DFT results

At the PET-MAD (a learned potential) level, phosphorus diffusion along the Si²⁺-O-Si³⁺ bridge (site 24, bond angle 152°) in model B of the SiO2/Si(001) interface at a strain of -6.0% shows a defect formation energy relative to the atom in c-Si of 4.10 eV and an energy barrier for the hop of 1.43 eV.
According to r2SCAN (VASP, on a learned potential's structure, mesh ang: 32, semicore: True), a Mo Σ13(510) CSL boundary has a boundary energy γ of 1.96 J m-2.
At the PET-MAD (a learned potential) level, the Rh Σ19(331) grain boundary co-doped with H in interstitial position 2 and Si on the tight Rh site shows a segregation energy normalised per defect of -0.187 eV and an excess volume of 1.06 angstrom.
According to PET-OMATPES (a learned potential), a Σ5(210) grain boundary in Co with S in hole 1 and its tight atom taken out has a segregation energy normalised per defect of -2.00 eV, a boundary energy γ of -0.972 J m-2 and an excess volume of 0.799 angstrom.